Computed values

ScFeBC (P4mm, tetragonal) by MACE-MPA-0 (machine-learned potential) -> elastic stiffness coefficient c11 225.1 GPa, elastic stiffness coefficient c12 124.3 GPa, elastic stiffness coefficient c13 97.44 GPa, elastic stiffness coefficient c33 298.0 GPa, elastic stiffness coefficient c44 -22.53 GPa
BiSeI (Pnma), +1.6% uniaxial strain along [010], other dimensions held by PBE+D3(BJ) (remark: doubtful) -> hole effective mass (harmonic mean over directions) 0.744 m_e
fluorite-type PtAl2 (Fm-3m) by PET-OMat-S (machine-learned potential) -> shear modulus (VRH average) 20.02 GPa, Young's modulus (Voigt–Reuss–Hill average) 57.17 GPa, elastic stiffness coefficient c11 151.0 GPa, elastic stiffness coefficient c12 122.7 GPa, elastic stiffness coefficient c44 25.26 GPa, Voigt-Reuss-Hill Poisson ratio ν_VRH 0.428
dhcp Al (P63/mmc) by DFT-PBEsol (remark: doubtful) -> electronic density of states at the Fermi level N(EF) 0.390 states/eV per atom, mean magnitude of the group velocity on the Fermi surface 11.79 10⁵ m/s
CaIrSi3 (I4mm) by DFT-PBEsol -> mean density of states in a window of roughly ±0.2 eV centred on EF 0.374 states/eV per atom, direction-averaged Drude plasma frequency 4.400 eV, free-carrier plasma energy in the ab plane 4.183 eV, unscreened plasma frequency along c 4.805 eV, (ρλ)_avg over directions 15.55 10⁻¹⁶ Ω m², basal-plane ρλ 17.25 10⁻¹⁶ Ω m²
ordered PdGe0.5Si0.5 (P2_1/m, monoclinic) by DFT-PBE -> formation energy -0.49 eV/atom
tetragonal indium monotelluride, +4.5% shear strain between [100] and [001] by optB88-vdW -> strain-induced change in total energy 2.831 meV atom⁻¹, σ_shear 0.572 GPa
CaMgTi2O6 (I-42m) by DFT-PBEsol -> hole effective mass (harmonic mean over directions) 0.888 m_e
La2PbS4 (I-42d), -1.5% uniaxial strain along [110] by DFT-PBE -> mean atomic volume 24.4 Å³/atom
Pb2SeTe (R-3m), at 1 GPa by GFN1-xTB (tight binding) -> lowest optical-branch frequency at the BZ center (negative for an imaginary mode) -31.26 cm^-1
Li2TaNbO6 (C2/m, monoclinic), +2.4% uniaxial strain along [100], other dimensions held by DFT-PBEsol (remark: doubtful) -> hole effective mass (harmonic mean over directions) 1.587 m_e
Ga2TiO5 (C2/c, monoclinic), +0.8% uniaxial strain along [010] by optB88-vdW -> calculated bandgap energy 2.20 eV